{"formula": "rhombohedral In6AlAs4Sb3", "sg": "R3m", "case": "V_Sb^× (next to 1 Al and 3 In), 42 atoms per supercell", "xc": "r2SCAN", "theoretical E_LUMO − E_HOMO [eV]": 0.000}
{"formula": "rhombohedral Ge5Si2", "sg": "R3m", "case": "V_Ge^× (site 1 of 10), 42 atoms per supercell", "xc": "rVV10", "theoretical E_LUMO − E_HOMO [eV]": 0.000}
{"formula": "monoclinic Cu2ZnSiS2Se2", "sg": "C2", "case": "Cl_S, 25% Cl doping", "xc": "AM05", "theoretical E_LUMO − E_HOMO [eV]": 0.000}
{"formula": "orthorhombic GeS2 (germanium(IV) sulfide)", "sg": "Fdd2", "case": "Bi_S (site 2 of 3), 1-in-24 replacement", "xc": "HSE06", "theoretical E_LUMO − E_HOMO [eV]": 1.409, "net μ_spin per cell [Bohr magnetons]": 1, "highest spin moment of any atom [Bohr magnetons]": 0.400}
{"formula": "rhombohedral Zn3Si3WO12", "sg": "R3", "case": "B_Si, 1-in-6 replacement", "xc": "PBEsol", "theoretical E_LUMO − E_HOMO [eV]": 0.835}
{"formula": "orthorhombic Pb3SnSSe3", "sg": "Amm2", "xc": "HISS+SOC", "theoretical E_LUMO − E_HOMO [eV]": 0.035}
{"formula": "HBiSe2O6", "case": "V_Se^× (site 1 of 2) in a sheet, 30 atoms per supercell", "xc": "r2SCAN", "theoretical E_LUMO − E_HOMO [eV]": 1.744}
{"formula": "trigonal CaMn2As2", "sg": "P-3m1", "case": "Se_As, 1-in-12 replacement", "xc": "HSE06", "theoretical E_LUMO − E_HOMO [eV]": 0.000}
{"formula": "trigonal Sn3Br2I4", "sg": "P-3m1", "case": "Li_i^×, 36 atoms per supercell", "xc": "DD-r2SCANH", "theoretical E_LUMO − E_HOMO [eV]": 0.000}
{"formula": "monoclinic ordered InP0.5Sb0.5", "sg": "Pm", "case": "Cd_In (site 4 of 6), 1-in-12 replacement", "xc": "HSE06", "theoretical E_LUMO − E_HOMO [eV]": 0.000}
{"formula": "tetragonal Rb2KMnF6", "sg": "I4/m", "case": "V_F^× (6-fold site), 30 atoms per supercell", "xc": "HISS", "theoretical E_LUMO − E_HOMO [eV]": 0.030, "net μ_spin per cell [Bohr magnetons]": 13, "highest spin moment of any atom [Bohr magnetons]": 4.216}
{"formula": "La5Ru3Al2", "sg": "I213", "case": "Fe substituting for Ru, 1 in 12", "xc": "r2SCAN+rVV10", "remark": "doubtful: the moment doesn't fit the electron count, so bands are partly filled on this k-mesh", "theoretical E_LUMO − E_HOMO [eV]": 0.000}
{"formula": "monoclinic SnSi2Ge3", "sg": "Pm", "xc": "LDA", "theoretical E_LUMO − E_HOMO [eV]": 0.000}
{"formula": "KH3Cu2S2O10", "sg": "C2/m", "xc": "DSH", "theoretical E_LUMO − E_HOMO [eV]": 8.351, "highest spin moment of any atom [Bohr magnetons]": 0.877}
{"formula": "monoclinic Ag2CdGeSe2Te2", "sg": "C2", "xc": "LDA", "theoretical E_LUMO − E_HOMO [eV]": 0.041}
{"formula": "monoclinic ordered Cd0.5Zn0.5O", "sg": "Cm", "xc": "LDA", "theoretical E_LUMO − E_HOMO [eV]": 0.042}